According to r²SCAN on r²SCAN+rVV10 geometries, a surface F atom (bonded to Hf; accepting an H bond from O; 1.6 Å below the adsorbate-free surface's top heavy atom) beside intact adsorbed iPrOH on amorphous HfO2 surface with F at an areal density of 6.7 atoms/nm² (areal coverage of 0.84 per square nanometer) (remark: one small patch, and a learned potential made the glass; the surface is metastable, as it has a lower form; a bond of the surface opens) has a ground-state Bader charge of F of -0.76 e and a QTAIM charge of F in the presence of the core hole, including the hole's charge of 0.01 e.